Calculated properties

Calculations on monoclinic Cd4SSeTe2 [Pm, #6] (under 0.5 GPa) with DFT (PBEsol) yield a volume of 30 Å³ per atom.
Calculations on orthorhombic Mg3SnSe2Te2 [Pmmm, #47] (+2.25% axial strain in the [001] direction) with DFT (PBEsol) yield a volume of 25 Å³ per atom.